Computed values

Within TASK on r2SCAN geometries, tin-doped InAlP$_{2}$ (P-4m2) with [Sn_Al] = 1.4×10²¹ cm⁻³ (12.5% of that sublattice) (periodically doped ordered alloy, neutral impurities, r2SCAN cell parameters from before doping, excluding SOC) (remark: not checked against measurements; its carriers are neither clearly free nor bound) is found to have a computed mean energy of the majority-spin Sn s level in the gap relative to the VBM of 2.12 eV, a computed onset of the majority-spin Sn s-derived gap state above the VBM of 1.94 eV, a computed maximum energy of the majority-spin Sn s-derived gap states above the VBM of 2.23 eV, an occupancy of the majority-spin in-gap Sn s level of 99 % and a localisation on Sn of the majority-spin Sn s defect level in the gap of 29 %.